Cd2 Pt3 in P4/m was studied in r²SCAN, where its formation enthalpy equals -0.32 eV atom⁻¹.
Within r²SCAN, Rh2 Sn1 Y2 in C2/c is found to have an atomic volume of 21.3 A^3/atom.
Within r²SCAN, Ge2 Pt1 Tm1 in Immm is found to have an atomic volume of 18.9 A^3/atom.
Gd2 O2 Se1 in P3̄m1 was studied in r²SCAN, where its shear modulus equals 63 GPa and its Young modulus equals 159 GPa.
Co3 Er1 Sn6 V3 in P6mm was studied in r²SCAN, where its atomic volume equals 17.5 A^3/atom.
Within r²SCAN, Li1 O21 Ra3 Ta3 Zr5 in Cmc2₁ is found to have a magnetic moment of 0.00 μB/atom.
The (100) surface of Ti3SiN4 in Pm-3m was studied in r²SCAN, where its surface energy equals 0.29 J/m2.
La3 N1 S3 in Pnma was studied in HSE, where its κ_L along the highest-κ_L direction (BTE, HSE06, 300 K) equals 3.46 W/(m·K).